Calculated properties

GaNi2Sc [P63/mmc, no. 194] / r2SCAN, from the Fermi surface / average unscreened plasma frequency 4.85 eV
Al3Cu2Na [P6/mmm, no. 191] / r2SCAN, from the Fermi surface / average unscreened plasma frequency 5.75 eV
WScSi [Pnma, no. 62] / r2SCAN, from the Fermi surface / average unscreened plasma frequency 3.12 eV
Al5Cu7Zr [Imm2, no. 44] / r2SCAN, from the Fermi surface / average unscreened plasma frequency 4.49 eV
ZnCu2Pt [P4/mmm, no. 123] / r2SCAN, from the Fermi surface / average unscreened plasma frequency 6.64 eV
Al10Mn3 [P63/mmc, no. 194] / r2SCAN, from the Fermi surface / average unscreened plasma frequency 2.15 eV
Rh7Sb [Fm-3m, no. 225] / r2SCAN, from the Fermi surface / average unscreened plasma frequency 5.61 eV
CuIrLa [Imma, no. 74] / r2SCAN, from the Fermi surface / average unscreened plasma frequency 3.25 eV